First-principles data

1. Mn₂FeAl₃ (P4/mmm), shear strain of +2.25% between the [001] and [110] directions: PBEsol+SOC average DOS within approximately ±0.2 eV of the Fermi level 0.756 states/eV per atom, maximum local spin moment 2.030 Bohr magnetons, max. abs. orbital moment on a single atom 0.031 Bohr magnetons
2. CaNiCu₂ (R3m): hybrid DFT (HSE06) average DOS within approximately ±0.2 eV of the Fermi level 0.336 states/eV per atom, Fermi-surface average of vF 7.466 10⁵ m/s, GH 27.00 GPa, Hill-averaged Young's modulus 70.69 GPa, C11 145.8 GPa, C12 58.36 GPa